DFT results

## (20-21)[1-210] symmetrical tilt boundary in hexagonal close-packed osmium
r²SCAN + Landauer transport results
remark: this method missed its lab check; may not be converged
ASR (area-specific resistance): 0.775 fΩ m²
mean electron reflection probability: 48.5 %
Landauer conductance per unit cross-sectional area: 0.6262 ×10¹⁵ S/m²

## FCC Cu (111)/BCC W (110) (2 atomic layers)/FCC Cu (111) stack, stack listed bottom to top, 9:7:9 surface unit cells, maximum strain 1.7%, twist between close-packed rows of successive crystals 7° then 7°, leads aligned
PBEsol + Landauer transport results
remark: the same calculation in r2SCAN missed its lab check on sharp joins of pure metals; an idealized interface
ASR (area-specific resistance): 0.733 fΩ m²
mean electron reflection probability: 44.9 %
Landauer conductance per unit cross-sectional area: 0.6131 ×10¹⁵ S/m²

## the hcp Ti(0001) / L12 Al3Sc(111) junction, listed from the bottom up, matched at 4:1 surface cells, strained by up to 0.8%, close-packed rows parallel
PBEsol + Landauer transport results
remark: the same calculation in r2SCAN missed its lab check on sharp joins of pure metals; an idealized interface; may not be converged
ASR (area-specific resistance): 7.42 fΩ m²
average reflection probability R for electrons incident from the lower Ti side: 84.7 %
⟨R⟩ from the top Al3Sc side: 80.0 %
Landauer conductance per unit cross-sectional area: 0.1109 ×10¹⁵ S/m²

## interface between two C11b WSi2(110) slabs with an interlayer of 7.1 C atoms per nm², from bottom to top, no twist between close-packed directions
LAK + Landauer transport results
remark: the same calculation in r2SCAN missed its lab check on sharp joins of pure metals; an idealized interface; sensitive to the cell, as the crystal has few channels; a lower structure may exist
ASR (area-specific resistance): 7.27 fΩ m²
mean electron reflection probability: 48.4 %
Landauer conductance per unit cross-sectional area: 0.06658 ×10¹⁵ S/m²

## (021) TB in NiSi (MnP structure)
PBEsol + Landauer transport results
remark: the same calculation in r2SCAN missed its lab check on pure metals' clean boundaries
ASR (area-specific resistance): 2.35 fΩ m²
mean electron reflection probability: 57.6 %
Landauer conductance per unit cross-sectional area: 0.2449 ×10¹⁵ S/m²

## Σ3 (112)[1-10] symmetric tilt grain boundary in CsCl-type NiAl
r²SCAN + Landauer transport results
remark: this method missed its lab check on pure metals' clean boundaries
ASR (area-specific resistance): 0.290 fΩ m²
mean electron reflection probability: 23.3 %
Landauer conductance per unit cross-sectional area: 0.8026 ×10¹⁵ S/m²

## Ir(111) (fcc)/NiAl(110) (CsCl-type) contact, listed bottom to top, 13:7 surface-cell match, strain ≤ 1.4%, close-packed rows parallel
r²SCAN + Landauer transport results
remark: this method missed its lab check on sharp joins of pure metals; an idealized interface
ASR (area-specific resistance): 0.750 fΩ m²
average reflection probability R for electrons incident from the lower Ir side: 65.1 %
⟨R⟩ from the top NiAl side: 35.0 %
Landauer conductance per unit cross-sectional area: 0.6673 ×10¹⁵ S/m²

## asymmetric 45.0° grain boundary (4 -4 1)/(-1 -14 10) (Σ99) in fcc Rh
PBEsol + Landauer transport results
remark: the same calculation in r2SCAN missed its lab check
ASR (area-specific resistance): 0.478 fΩ m²
⟨R⟩ for electrons impinging from the (4 -4 1) grain: 52.0 %
⟨R⟩ for electrons impinging from the (-1 -14 10) grain: 52.8 %
Landauer conductance per unit cross-sectional area: 1.095 ×10¹⁵ S/m²

## Σ29 (520)[001] symmetric tilt grain boundary in fcc Au
PBEsol + Landauer transport results
remark: the same calculation in r2SCAN missed its lab check
ASR (area-specific resistance): 0.280 fΩ m²
mean electron reflection probability: 20.0 %
Landauer conductance per unit cross-sectional area: 0.7139 ×10¹⁵ S/m²

## Σ29 (423)[11-2] symmetric tilt grain boundary in CsCl-type IrAl
LAK + Landauer transport results
remark: the same calculation in r2SCAN missed its lab check on pure metals' clean boundaries; may not be converged
ASR (area-specific resistance): 11.1 fΩ m²
mean electron reflection probability: 75.9 %
Landauer conductance per unit cross-sectional area: 0.06819 ×10¹⁵ S/m²

## (312) twin boundary in C11b MoSi2
PBEsol + Landauer transport results
remark: the same calculation in r2SCAN missed its lab check on pure metals' clean boundaries; sensitive to the cell, as the crystal has few channels
ASR (area-specific resistance): 7.30 fΩ m²
mean electron reflection probability: 49.0 %
Landauer conductance per unit cross-sectional area: 0.06720 ×10¹⁵ S/m²

## bcc-Mo(110)/TaN/bcc-Mo(110) with a roughly 15 Å melt-quenched TaN layer, 3 small samples computed, value for the lowest in energy, bottom layer written first and top layer last, close-packed atomic rows parallel
r²SCAN + Landauer transport results
remark: this method missed its lab check on sharp joins of pure metals; a learned potential made the glass
ASR (area-specific resistance): 5.74 fΩ m²
mean electron reflection probability: 86.9 %
Landauer conductance per unit cross-sectional area: 0.1514 ×10¹⁵ S/m²